Calculated properties

crystal; space group; system; theory; remark; result
bare α-Al2O3(1-102) slab; -; "etch step *Al + *OH + HF(g) → *Al-F + H2O(g) (HF turning OH into H2O; once the site has reacted with 1 HF), 1.22 nm² cell"; HSE06-D3(BJ)//r²SCAN+rVV10; -; slab LUMO energy vs. vacuum after reaction, with any gas-phase product removed -3.17 eV
clean monoclinic HfO2(001) surface; -; Cl atom (bonded to Hf of the surface) of reacted Cl2 (split into Cl (on Hf) and Cl (on O)), coverage 0.95 per nm²; HSE06 ΔSCF on r²SCAN+rVV10 geometries; "its lab check passed, but had no case like this; the surface is metastable, as it has a lower form; other products may be lower"; Cl 2p3/2 core ionization energy (relative to the vacuum level of the surface with no adsorbate, calibrated using one experimental peak) 204.08 eV
the reaction AlH2(Cp)* → AlH2* + (Cp)* on Al/Cu-terminated η2-CuAl(001) (axes b < c < a); -; -; optB88-vdW//rev-vdW-DF2; this method puts whole depositions too far uphill; reaction energy at infinite separation of the adsorbed species -0.15 eV
Mo; Im-3m; self-supporting film (orientation (111), thickness 1.18 nm), 13 atomic layers, with 5.8 N atoms/nm² adsorbed in an ordered layer on the top face, 300 K, current along [10-1]; PBEsol on rescaled r²SCAN geometries; not checked against measurements; "conductance per unit width in the ballistic limit (Fermi energy shifted by -0.2 eV) 8.35 G₀/nm; conductance per unit width in the ballistic limit (Fermi energy shifted by -0.1 eV) 8.38 G₀/nm; conductance per unit width in the ballistic limit (Fermi energy shifted by +0.1 eV) 5.41 G₀/nm; conductance per unit width in the ballistic limit (Fermi energy shifted by +0.2 eV) 5.38 G₀/nm"
near-interfacial V_Si center in a Si3N4-on-Si(001) stack; -; 3.8 Å into the Si from interface 1, at a site bonded to 4 Si; HISS; "one site in one model; the defect moves or rebonds away from this site; includes a wider rearrangement of the stack; the carrier is trapped on other atoms nearby; its rebonding leaves an atom further out short of a bond; not converged with the cell's size; the same calculation in HSE06 missed its lab check"; "Hubbard U of the defect level, U_eff, with q = 0 as the middle charge state 0.99 eV; Hubbard U of the defect level, U_eff, with q = -1 as the middle charge state 0.29 eV"
clean InP(110); -; reaction MeOH → OMe* + H* (dissociative adsorption), 1.47 nm² cell; r²SCAN+rVV10; -; "zero-point vibrational energy (ZPVE) correction to the barrier height, measured from the adsorbed state -0.18 eV; zero-point energy correction to the transition-state energy relative to the separated reactants -0.12 eV; zero-point correction to E_ads before reaction 0.05 eV; ΔZPE of reaction (separated reactants → product) -0.07 eV"
gaseous GaHCl2; -; name: dichlorohydridogallium; binary-encounter-Bethe (BEB) theory on G0W0 levels//ωB97X-D3(BJ); this method missed its lab check; σ_max (total electron-impact ionization) 9.80 Å²
C at the coincidence interface of Cu(111) with C-terminated 3C-SiC(-1-1-1); -; most stable site, one solute atom per 0.72 nm², matched at 13:9 surface cells, rotated by 13.9°, SiC strained by -1.4% and -1.4%; r2SCAN; an idealized interface, with no sites tried inside the SiC; "atomic magnetic moment of the C solute, Hirshfeld partitioning 0.00 Bohr magnetons; Voronoi volume V_V of solute C 8.0 Å³"
amorphous In-Ga-O with In:Ga = 2:1; -; "Ga atom (bonded to 5 O; 3.58 Å from the defect) at interstitial H (charge -1; as a hydroxyl; nearest metals In at 2.6 Å, In at 2.6 Å, In at 2.8 Å, In at 2.9 Å and In at 3.3 Å)"; LAK on r²SCAN geometries; "such values missed their lab check; a learned potential made the glass; metals trap two of the electrons, and in HSE06 such forms are almost never as stable as charge +1"; quadrupole interaction constant C_Q of the ⁷¹Ga nucleus 24.2 MHz
sp²-bonded a-BN; -; reaction B-N + H2S → B-SH + H-N of one molecule with one B-N bond, at one 1.41 Å bond picked for a low transition state, with the attacked B bonded to 3 N, and the leaving N to 3 B at angles of 112° and 123° to the bond, with the molecule beside it, before it reacts; r²SCAN+rVV10; the glass is a bond-switching model; "q_Bader(attacked B) 2.27 e; q_Bader(leaving N) -2.28 e; AIM charge on the sulfur atom from the reactant molecule 0.06 e; partial charge (Bader) on the transferred H -0.06 e"
α-cristobalite SiO2(101) with 4.9 single silanols per nm²; -; "etch step (*NH)(*O)2SiF + HF(g) + NH3(g) → (*NH)(*O)SiF2 + *OH + NH3(g) (HF breaking the Si-O back bond, with NH3 as the proton's relay; NH in place of one of the site's O neighbours), 1.63 nm² cell"; transition-state theory on rev-vdW-DF2//r²SCAN+rVV10; "r2SCAN+rVV10 missed its lab check on barriers; a barrierless path may exist; a proton is already shared or passed in the adsorbed state; the products lie above the transition state; the saddle may be that of another motion"; "decadic logarithm of the barrier-crossing rate constant in s⁻¹ from the adsorbed state at 250 °C 1.2; decadic logarithm of the barrier-crossing rate constant in s⁻¹ from the adsorbed state at 600 °C 6.2"
Ta4N3; I4/mmm; Au dopant on a Ta site, vacancy-ordered rock-salt structure, the lowest of the inequivalent sites; PBEsol on r²SCAN geometries; not checked against measurements; heat of solution of gold (references: bulk Au and bulk Ta) 3.48 eV
amorphous indium gallium zinc oxide with an atomic ratio of In:Ga:Zn = 1:1:4; -; "Zn atom (bonded to 4 O; 3.89 Å from the defect) at an O vacancy (charge +2; the missing O was bonded to 4 Zn; nearest metals Zn at 1.9 Å, Zn at 2.0 Å, Zn at 2.2 Å, Zn at 2.5 Å and Zn at 3.4 Å)"; HSE06 on r²SCAN geometries; "such values missed their lab check; a learned potential made the glass; includes a lasting rearrangement of the glass"; QCC C_Q for Zn-67 12.1 MHz
ferroelectric o-phase (Pca21) HfO2 (001) layer between two grounded N-terminated HfN (111) contacts; -; 8 cation planes thick, rock-salt HfN strained to fit the film, abrupt single-domain model, polarization counted from cubic fluorite; TASK on r²SCAN+rVV10 geometries; "the same calculation in r2SCAN+rVV10 missed its lab check; the electrode is strained by up to 5.8%; an electrode reconstructed; includes any change in the interface's bonding"; switching-induced shift of the electron injection barrier (P away from minus toward the electrode) -0.25 eV
wurtzite GaN; P63mc; B on Ga's site next to Ca on Ga's site, in its lowest form at each charge; HSE06; not checked against measurements; "charge-state -1 relaxation volume, Fermi level pinned to the valence band edge 2.2 Å³; defect relaxation volume in charge state -1 at E_F = E_CBM -3.9 Å³; rate of change of the formation energy with equibiaxial tensile strain in (001), charge -1, Fermi level at the top of the valence band -122 meV/%; dE_f/dε for uniaxial stress ∥ [100] (ε > 0 in tension, q = -1, E_F = E_VBM, min. over orientations) -90 meV/%; max. dE_f/dε over orientations (uniaxial stress ∥ [100], tensile ε > 0, q = -1, E_F = E_VBM) 56 meV/%"
Zr–O bond cleavage in Zr(OH)3-OZr(OH)3 (a cluster model of ZrO2) by F⁻ in aqueous solution; -; 3 further explicit waters, etchant at 1 mol/L, a path on which the metal first binds the new group; PBE0-D3(BJ)/SMD//B3LYP-D4; "this method missed its lab check; the metal has fewer neighbors than in many solids, so may react far more easily than its film; the metal may hold too few waters; ωB97M-V's barriers on metals are below measured ones; forms with a further bridge, which can be much lower, were left out"; ΔG‡ at 25 °C (maximum rise in G from the reactants or any prior minimum) 45.1 kJ/mol